## SnSiC2 (I-42d)
rev-vdW-DF2 results
computed smallest direct gap: 1.449 eV

## MgCdZn2O4 (Cm)
HSE06@PBE results
computed smallest direct gap: 2.331 eV

## C2Cs2Pt (11-20) surface (P-3m1), 11.5 Å thick film
DFT-PBE results
computed smallest direct gap: 1.070 eV

## indium(III) arsenide (InAs), (110)-oriented slab, thickness ≈ 9 Å
PBE+D3(BJ) results
computed smallest direct gap: 0.861 eV

## Al2PSb (11-20) surface (P3m1), 14.3 Å thick film
HSE06@PBE results
computed smallest direct gap: 1.580 eV

## As2Cd4S (11-20) surface (P3m1), 6.7 Å thick film
DFT-PBEsol results
computed smallest direct gap: 1.082 eV

## tetragonal silver thiogallate (110) surface, 4.0 Å thick film
DFT (LDA) results
computed smallest direct gap: 2.633 eV
expt.: bulk AgGaS2 (chalcopyrite, I-42d): band gap = 2.68 eV

## O2PbSn (Pmm2)
hybrid DFT (HSE06) results
computed smallest direct gap: 2.476 eV